Calculated properties

fragmentation of adsorbed CH<sub>3</sub>NC(CH<sub>2</sub>)NCH<sub>2</sub> into CH<sub>3</sub>NC(CH<sub>2</sub>)N and CH<sub>2</sub> adspecies on Si-terminated NiSi<sub>2</sub>(111) by harmonic transition-state theory on RPBE//rev-vdW-DF2 => lg(k<sub>fwd</sub>/s⁻¹) at 200 °C 0.6, lg(k<sub>fwd</sub>/s⁻¹) at 300 °C 2.8, lg(k<sub>fwd</sub>/s⁻¹) at 400 °C 4.4, log10 of the site-normalized backward rate constant in s⁻¹ at unit coverages, 300 °C 4.1
C<sub>2</sub>H<sub>2</sub>* + O* → CHC* + OH* on Mo(111) by harmonic transition-state theory on RPBE//rev-vdW-DF2 => log₁₀(k<sub>1</sub>/s⁻¹), forward step, per site with θ = 1 for each adsorbed reactant, T = 200 °C 2.4, log₁₀(k<sub>1</sub>/s⁻¹), forward step, per site with θ = 1 for each adsorbed reactant, T = 300 °C 4.3, log₁₀(k<sub>1</sub>/s⁻¹), forward step, per site with θ = 1 for each adsorbed reactant, T = 400 °C 5.6, log10 of the site-normalized backward rate constant in s⁻¹ at unit coverages, 300 °C 4.4
reaction Ru(dmbd)(CO)3* → Ru(dmbd)(CO)2* + CO* on Ru(0001) precovered with 7.5 NH per nm², 1.59 nm² cell, dmbd: 2,3-dimethylbutadiene by harmonic transition-state theory on rev-vdW-DF2 (remark: this method missed its lab check on clean surfaces' barriers; may be too fast, as any rise to the separated fragments isn't counted) => lg(k<sub>fwd</sub>/s⁻¹) at 200 °C 12.5, lg(k<sub>fwd</sub>/s⁻¹) at 300 °C 12.7, lg(k<sub>fwd</sub>/s⁻¹) at 400 °C 12.9, log10 of the unblocked reaction probability per gas-surface encounter at 300 °C (no blocking by the layer) 0.0
the reaction OBO* → BO* + O* on Rh(211) by harmonic transition-state theory on optB88-vdW//rev-vdW-DF2 (remark: the same calculation in rev-vdW-DF2 missed its lab check on barriers; the barrier may be too low, as DFT didn't follow the whole path) => lg(k<sub>fwd</sub>/s⁻¹) at 200 °C -3.6, lg(k<sub>fwd</sub>/s⁻¹) at 300 °C -0.7, lg(k<sub>fwd</sub>/s⁻¹) at 400 °C 1.3, log10 of the site-normalized backward rate constant in s⁻¹ at unit coverages, 300 °C 2.0
CH<sub>3</sub>C(CH<sub>2</sub>)CH<sub>3</sub>* + O* → CH<sub>3</sub>C(CH<sub>2</sub>)CH<sub>2</sub>* + OH* on W(110) by harmonic transition-state theory on r2SCAN+rVV10//rev-vdW-DF2 (remark: the same calculation in rev-vdW-DF2 missed its lab check on barriers) => log₁₀(k<sub>1</sub>/s⁻¹), forward step, per site with θ = 1 for each adsorbed reactant, T = 200 °C -1.1, log₁₀(k<sub>1</sub>/s⁻¹), forward step, per site with θ = 1 for each adsorbed reactant, T = 300 °C 1.2, log₁₀(k<sub>1</sub>/s⁻¹), forward step, per site with θ = 1 for each adsorbed reactant, T = 400 °C 2.9, log10 of the site-normalized backward rate constant in s⁻¹ at unit coverages, 300 °C 3.8
dissociation of adsorbed Al(CH<sub>3</sub>)<sub>2</sub>Cl<sub>2</sub> into Al(CH<sub>3</sub>)<sub>2</sub>Cl* and Cl* on Al-terminated RuAl(100) by harmonic transition-state theory on rev-vdW-DF2 (remark: this method missed its lab check on barriers) => lg(k<sub>fwd</sub>/s⁻¹) at 200 °C 12.8, lg(k<sub>fwd</sub>/s⁻¹) at 300 °C 12.9, lg(k<sub>fwd</sub>/s⁻¹) at 400 °C 12.9, log10 of the site-normalized backward rate constant in s⁻¹ at unit coverages, 300 °C 10.5
the reaction CH3NCH* → CH3N* + CH* on Al/Ni-terminated NiAl(110) by harmonic transition-state theory on optB88-vdW//rev-vdW-DF2 (remark: the same calculation in rev-vdW-DF2 missed its lab check on barriers) => lg(k<sub>fwd</sub>/s⁻¹) at 200 °C 3.0, lg(k<sub>fwd</sub>/s⁻¹) at 300 °C 4.8, lg(k<sub>fwd</sub>/s⁻¹) at 400 °C 6.0, log10 of the site-normalized backward rate constant in s⁻¹ at unit coverages, 300 °C 1.9
surface dissociation step Ti(NH<sub>2</sub>)I<sub>2</sub>* + * → Ti(NH)I<sub>2</sub>* + H* on N/Ti-terminated TiN(100) by harmonic transition-state theory on rev-vdW-DF2 (remark: this method missed its lab check on barriers) => lg(k<sub>fwd</sub>/s⁻¹) at 200 °C 4.1, lg(k<sub>fwd</sub>/s⁻¹) at 300 °C 5.6, lg(k<sub>fwd</sub>/s⁻¹) at 400 °C 6.7, log10 of the site-normalized backward rate constant in s⁻¹ at unit coverages, 300 °C 7.6